DFT results

Task: estimate the LC-ωPBE-D3(BJ)/SMD//B3LYP-D4 with no outer waters and a literature proton hydration energy result for the aqueous half-reaction [MoO2Cl2(OH)(H2O)]⁻ + e⁻ ⇌ [MoOCl2(OH)3]²⁻ (remark: the same calculation in ωB97M-V/SMD missed its lab check; the method's mean absolute error on like measurements is 0.44 V).
Answer: standard reduction potential on the SHE scale -0.28 V